| compound | space group | case | method | remark | result |
|---|---|---|---|---|---|
| monoclinic Si2GeN4 | P2_1/m | (0 1 0)-oriented surface, t_film = 7.4 Å | r2SCAN | - | EA 4.7 eV |
| orthorhombic Rb3TaSe2Po2 | Fmm2 | (1 1 0)-oriented surface, t_film = 12.7 Å | HSE06 | - | nearest-neighbor distance averaged over all atoms 2.866 angstrom; distance between the top and bottom atomic planes of the slab 11.60 angstrom; shortest interatomic distance 2.355 angstrom |
| monoclinic Ca2ScBiO6 | P2_1/c | - | PBEsol | - | Hill shear modulus 76.04 GPa; E_Hill 193.4 GPa; VRH Poisson's ratio 0.272; longitudinal wave velocity of the polycrystalline aggregate 6.580 km s⁻¹; polycrystalline transverse sound velocity 3.684 km s⁻¹ |
| cubic TiTaNbIr | F-43m | neutral vacancy on the titanium sublattice (V_{Ti}), 32 atoms per supercell | r2SCAN-L | - | density of electronic states g(E) within roughly 0.4 eV on either side of the Fermi level 0.836 states/eV per atom |
| InGa4AlSb6 | Pm | neutral Sb-on-Ga antisite (site 2 of 4), 24-atom cell | HSE06 | - | calculated occupied-unoccupied gap 0.000 eV |
| 2H-AgNiO2 | P63/mmc | Mg substituting for Ag, 1 in 8 | PBEsol+DMFT | - | maximum PM-phase persistent d-shell moment 1.495 μ_B; largest unscreened (instantaneous) d-shell local moment 1.707 μ_B |
| rhombohedral Fr4ZnP2 | R-3m | neutral vacancy on the francium sublattice (V_{Fr}) (6-fold site), 28-atom supercell, elemental reference states | r2SCAN | - | E_f 1.6 eV |
| rhombohedral Ca4Mg3 | R-3 | neutral calcium self-interstitial (Ca_{i}), supercell size: 28 atoms, chemical potential limit: Ca-rich | AM05 | doubtful: it includes the strain energy of another functional's geometry | E_f 1.2 eV |
| monoclinic Co4Pd2PtMn2 | C2/m | - | HISS | - | net magnetization 1.9 μ_B/atom |
| rhombohedral ordered Mo1.5W0.5O3 | R3 | - | r2SCAN | - | density of electronic states g(E) within roughly 0.4 eV on either side of the Fermi level 0.147 states/eV per atom; alloy formation enthalpy from the R-3c parent compounds Mo2O3 and W2O3 -7.017 meV/atom |
| CoSn2 | I4/mcm | (101) surface, 6.1 Å film | vdW-DF-C09 | - | E_vac − EF 4.2 eV |
| tetragonal Sc2ZrGa2 | P4/mbm | (1 0 1)-oriented surface, t_film = 12.3 Å | LDA | - | E_vac − EF 3.6 eV |